r²SCAN+rVV10 run on C6H18N4O6 [P21/c] finished: hole mass (at 5° from c) = 24 m_e, hole mass (at 5° from the normal to the bc plane) = 41 m_e
r2SCAN meta-GGA run on orthorhombic Mo3Y2O12 [Pbcn] finished: hole mass (along c) = 8.2 m_e, hole mass (along b) = 10 m_e, hole mass (along a) = 17 m_e
r2SCAN meta-GGA run on NpDyLi2O6 [R-3] finished: hole mass (in the ab plane) = 3.2 m_e, hole mass (along c) = 3.6 m_e
r²SCAN+rVV10 run on CrHg2Cs2Br4 [I4/mmm] finished: hole mass (in the ab plane) = 3.5 m_e, hole mass (along c) = 1.2 m_e
r2SCAN meta-GGA run on HfCu2BaS4 [I222] finished: hole mass (along c) = 0.53 m_e, hole mass (along b) = 0.55 m_e, hole mass (along a) = 1.7 m_e
r2SCAN meta-GGA run on ZnBeF4 [I-4] finished: hole mass (in the ab plane) = 18 m_e, hole mass (along c) = 16 m_e
r²SCAN+U run on CrMnO3 [P-1] finished: hole mass (at 6° from [1−11]) = 1.8 m_e, hole mass (at 4° from [11−1]) = 5.0 m_e, hole mass (at 16° from [1−1−1]) = 38 m_e
r2SCAN meta-GGA run on Al2Bi2SrO7 [R32] finished: hole mass (in the ab plane) = 17 m_e, hole mass (along c) = 8.3 m_e
r²SCAN+rVV10 run on TaAuK2S4 [Fddd] finished: hole mass (along a) = 0.92 m_e, hole mass (along b) = 1.6 m_e, hole mass (along c) = 2.5 m_e
r2SCAN meta-GGA run on ReMgCa2N4 [Pmn2_1] finished: hole mass (along a) = 1.0 m_e, hole mass (along c) = 6.2 m_e
r2SCAN meta-GGA run on ScCm2TaO7 [Imma] finished: hole mass (along a) = 5.8 m_e, hole mass (along c) = 6.6 m_e, hole mass (along b) = 9.1 m_e
r²SCAN+U+rVV10 run on CsCaTiCl6 [C2] finished: hole mass (at 9° from a) = 8.4 m_e, hole mass (along b) = 30 m_e, hole mass (at 9° from the normal to the ab plane) = 35 m_e
r2SCAN meta-GGA run on Ti2Al5NaO12 [Pbam] finished: hole mass (along c) = 4.5 m_e, hole mass (along b) = 12 m_e, hole mass (along a) = 22 m_e
r²SCAN+rVV10 run on CaMg2I6 [C2/m] finished: hole mass (along [10−1]) = 0.51 m_e, hole mass (along b) = 2.4 m_e, hole mass (at 24° from [101]) = 2.6 m_e
r2SCAN meta-GGA run on Cs4As2O7 [C2] finished: hole mass (at 7° from a) = 10 m_e, hole mass (along b) = 13 m_e
r2SCAN meta-GGA run on Zn3LaAs3 [Ama2] finished: hole mass (along b) = 0.23 m_e, hole mass (along c) = 0.54 m_e, hole mass (along a) = 1.9 m_e
r2SCAN meta-GGA run on Am5As2O10Cl [C2/m] finished: hole mass (along b) = 8.2 m_e
r²SCAN+U run on Sc6MnO12 [R-3] finished: hole mass (in the ab plane) = 4.5 m_e, hole mass (along c) = 3.3 m_e
r²SCAN+rVV10 run on Pb2BaO2Te [P2_1/m] finished: hole mass (along b) = 0.42 m_e, hole mass (at 3° from a) = 1.3 m_e, hole mass (at 3° from the normal to the ab plane) = 5.7 m_e
r2SCAN meta-GGA run on Cu5Sr2F14 [C2/c] finished: hole mass (along b) = 31 m_e
r²SCAN+U run on Pa2FeNiO8 [I-4] finished: hole mass (in the ab plane) = 1.2 m_e, hole mass (along c) = 1.1 m_e
r²SCAN+rVV10 run on ThAg2K2Te4 [C2/m] finished: hole mass (along b) = 0.25 m_e, hole mass (along a) = 1.6 m_e, hole mass (normal to the ab plane) = 5.9 m_e
r²SCAN+rVV10 run on Na2KAsBr6 [R3] finished: hole mass (in the ab plane) = 14 m_e, hole mass (along c) = 22 m_e
r2SCAN meta-GGA run on PaLi2Na2Se4 [C2/m] finished: hole mass (along b) = 7.1 m_e
r²SCAN+rVV10 run on Ge3AsP2 [C2/m] finished: hole mass (at 6° from a) = 0.18 m_e, hole mass (along b) = 0.74 m_e, hole mass (at 6° from the normal to the ab plane) = 4.6 m_e
r2SCAN meta-GGA run on YHPo [P-6m2] finished: hole mass (in the ab plane) = 0.21 m_e, hole mass (along c) = 1.1 m_e
r²SCAN+U run on VBaSi2O7 [Cmcm] finished: hole mass (along a) = 13 m_e
r2SCAN meta-GGA run on IrCuF6 [C2/c] finished: hole mass (at 18° from [10−1]) = 4.2 m_e, hole mass (at 17° from [101]) = 18 m_e, hole mass (along b) = 23 m_e
r²SCAN+U run on PaNiSr2O6 [C2/m] finished: hole mass (at 11° from the normal to the bc plane) = 0.49 m_e, hole mass (along b) = 2.5 m_e, hole mass (at 11° from c) = 2.9 m_e
r2SCAN meta-GGA run on AlMgH5 [C222_1] finished: hole mass (along c) = 0.93 m_e, hole mass (along a) = 0.94 m_e, hole mass (along b) = 1.9 m_e
r²SCAN+rVV10 run on NaRbAsS3 [C2/m] finished: hole mass (along c) = 0.82 m_e, hole mass (along b) = 12 m_e, hole mass (normal to the bc plane) = 27 m_e
r2SCAN meta-GGA run on perovskite ScHoO3 finished: hole mass (along b) = 0.64 m_e, hole mass (along c) = 4.2 m_e, hole mass (along a) = 4.9 m_e